We ran MACE-MPA-0 (machine-learned potential) on delafossite AgScO2 in R-3m and found that its formation energy is -2.41 eV/atom.

We ran PBEsol+D3(BJ) on a freestanding sheet of GaTeSiAs (2L, θ = 180°, Te atop Si) and found that its binding energy of the two layers is 0.560 J/m².

When tetragonal molybdenum monoarsenide in I41md is calculated with HSE06 hybrid DFT, the formation energy is -0.27 eV/atom.

When tetragonal Fe2ZnSi in P4/mmm is calculated with MS1, the calculated band gap is 0.00 eV.

When TiB in Cmcm is calculated with PBEsol+DMFT, the largest lasting moment of a d shell in the paramagnet is 0.122 μB, the largest instantaneous moment of a d shell is 1.575 μB and the mass enhancement of the quasiparticles is 1.139.

We ran HSE06 hybrid DFT on a freestanding sheet of PbSnSe2 (remark: doubtful) and found that its ionization energy is 6.16 eV.

We ran GGA-PBEsol on tetragonal Zr2Ta2FeCo in P4212 (1/1 SL) and found that its formation energy is -0.17 eV/atom.

We ran GGA-PBEsol on Ca6Mg2CN in P4/mmm (1 + 1 superlattice) and found that its density of states within about 0.4 eV of the Fermi level is 0.863 states/eV per atom, its shear modulus (Hill average) is 25.36 GPa, its Young's modulus (Hill average) is 63.33 GPa, its Poisson's ratio (Hill average) is 0.248, its longitudinal speed of sound in a polycrystal is 6.071 km/s and its transverse speed of sound in a polycrystal is 3.512 km/s.

We ran vdW-DF-cx on Ga2SeS in P63mc (remark: doubtful: it includes the strain energy of another functional's geometry) and found that its formation energy is -0.65 eV/atom.

When scheelite-type hafnium germanate is calculated with r2SCAN meta-GGA, the median energy of the optical transitions is 10.15 eV.

When tetragonal MgZnC in P4/nmm (1/1 SL) is calculated with TM, the onset of strong absorption (10 per μm) is 2.366 eV, the reflectance at 589 nm is 32.43 %, the refractive index at 589 nm is 3.611, the extinction coefficient at 589 nm is 0.340, the refractive index at 193 nm is 2.161 and the extinction coefficient at 193 nm is 2.712.

We ran GGA-PBEsol on trigonal CuNi in P-3m1 (4/4 SL) and found that its density is 9.351 g/cm³, its mean distance to the nearest neighbour is 2.463 Å, its lattice constant a is 2.478 Å, its lattice constant c is 16.33 Å, its mean distance from Ni to its 12 nearest neighbours is 2.469 Å and its mean distance from Cu to its 12 nearest neighbours is 2.501 Å.